First-principles data

## Mo Σ5 (001) twist GB (bcc) with Ga, one solute atom per 0.99 nm²
RPBE results
remark: the same calculation in r2SCAN missed its lab check
lowest segregation energy, referenced to a substitutional site in bulk Mo (negative values favour segregation): -0.51 eV